We ran hybrid DFT (HSE06) on NaCrO2 in C2/m and found that its calculated bandgap is 4.59 eV.
We ran MACE-MPA-0+D3(BJ) (machine-learned potential) on ordered Sb2S1.5Te1.5 in #10 and found that its enthalpy of formation is -0.22 eV/atom.
When MgZnTe2 in P-4m2 is calculated with PW91, the calculated bandgap is 1.61 eV.
We ran DFT-PBE on CSi3 in P3m1 and found that its density of states within about 0.2 eV of the Fermi energy is 0.213 states/eV per atom and its average band velocity magnitude at E_F is 5.146 10⁵ m/s.